First-principles data

LAK ΔSCF on r²SCAN geometries gives an In atom (with a share of the trapped electrons; neighbours O at 2.18, 2.24 and 2.40 Å; nearest metal Ga at 2.77 Å; 2.56 Å from the defect) at an O vacancy holding one H (charge -1; as H on metal; the missing O was bonded to 1 In, 1 Ga and 1 Zn; nearest metals Ga at 1.8 Å, Zn at 2.1 Å, In at 2.6 Å, Zn at 2.7 Å and Zn at 3.3 Å) in am-InGaZnO₄ (remark: not checked against measurements; a learned potential made the glass; it may ionize in a larger cell; metals trap two of the electrons, and in HSE06 such forms are almost never as stable as charge +1; includes a lasting rearrangement of the glass; without the cell's charged background, about 0.2 eV higher per unit of positive charge) an In 3d core-level shift (CLS) from the mean In binding energy in the pristine film of -0.20 eV.
HSE06 ΔSCF on r²SCAN+rVV10 geometries predicts that a surface O atom (bonded to Si, and to Al of the adsorbate; 0.3 Å below the adsorbate-free surface's top heavy atom) beside the adsorbed product of the step O-AlMe(OiPr)* + H → O-Al(OiPr)* + CH4 (earlier: AlMe2(OiPr) monomer binds at O-H and loses Me as CH4) on OH-terminated α-cristobalite SiO₂(101) bearing 4.9 single Si–OH groups per square nanometer (adsorbed at an areal density of 0.61/nm²) (remark: its lab check passed, but had no case like this; the product may have lower forms) has an O 1s binding energy (referenced to the vacuum level of the adsorbate-free surface, calibrated to one measured line) of 536.73 eV and an O 1s relative binding energy (substrate line set to zero) of -1.22 eV.
HSE06 ΔSCF on r²SCAN+rVV10 geometries gives an F atom (bonded to Si; one of 2 alike) of intact adsorbed SiF4 on hydroxylated m-HfO₂(1̄11) with terminal and bridging OH coverages of 2.3 and 2.3 nm⁻² (adsorbed at an areal density of 0.76/nm²) (remark: not checked against measurements) an EB(F 1s) − EB(F 1s, F bonded to Si in SiF₄ gas) of -4.08 eV.
transition-state theory on r²SCAN+rVV10 gives the reaction MoO2Cl2 → MoOCl2* + O* at a full inhibitor layer of acetylacetone (enol) (bound by Hacac → C5H7O2* + ½ H2; 2.5 per nm²) on pristine Ru(0001) (1.57 nm² surface unit cell, gas-phase pressure of 10 Pa) (remark: not checked against measurements; the inhibitors move aside, over an unknown barrier; the product can fall back, so it assumes a further step that takes 1 s; with estimated vibrations) a log10 of the site-normalized net reaction rate in s⁻¹ at 250 °C, with competing channels neglected of -6.0, a log10 of the site-normalized net reaction rate in s⁻¹ at 400 °C, with competing channels neglected of -7.7 and a log10 of the site-normalized net reaction rate in s⁻¹ at 550 °C, with competing channels neglected of -8.7.